Calculated properties

| Formula | Space group | Method | Mean Bader atomic volume of cesium [Å3] | Mean Bader atomic volume of potassium [Å3] | Mean Bader atomic volume of iron [Å3] | Mean Bader atomic volume of phosphorus [Å3] | Mean Bader atomic volume of oxygen [Å3] | Mean Bader atomic volume of chlorine [Å3] |
|---|---|---|---|---|---|---|---|---|
| CsK2Fe3(P2O7)2Cl | P-1, no. 2 | r²SCAN+U | 35.5 | 19.1 | 11.0 | 2.9 | 16.0 | 31.6 |